Simulation summary

| compound | space group | method | bulk modulus [GPa] | measured |
|---|---|---|---|---|
| double perovskite LiNd2OsO6 | - | r2SCAN | 123 | - |
| low quartz (SiO2) | - | r2SCAN | 38 | bulk modulus = 38 GPa (α-quartz) |
| Y2InSn | Amm2 | r2SCAN | 67 | - |
| Mn2TeSe2 | Immm | r2SCAN | 43 | - |
| Ba3ZrRuO7 | I4mm | r2SCAN | 125 | - |
| Sr4Zn | I4/m | r2SCAN | 15 | - |
| MnCoAl2 | P4/mmm | r2SCAN | 129 | - |
| FeRh6Al5 | Cmmm | r2SCAN | 215 | - |
| BaAg2S2 | I4/mmm | r2SCAN | 60 | - |
| TiVF6 | Fm-3m | r²SCAN+U | 92 | - |
| TlUH2Br8 | P-1 | r²SCAN+rVV10 | 10 | - |
| Y2Al3Ge2 | C2/m | r2SCAN | 85 | - |